Computed values

crystal; symmetry; case; method; H atoms taken up per formula unit
ZrRhSi; Pnma; element: H; the filling of voids (a learned potential's choice of filling); 1
Lu₃CuZn₂In₃; P6̄2m; element: H; the filling of voids (a learned potential's choice of filling); 2
CsCl-type LaIn; -; element: H; the filling of voids (a learned potential's choice of filling); 2
L12-ordered Mn₃Ir; -; element: H; the filling of voids (a learned potential's choice of filling); 1
CsCl-type LuIr; -; element: H; the filling of voids (a learned potential's choice of filling); 3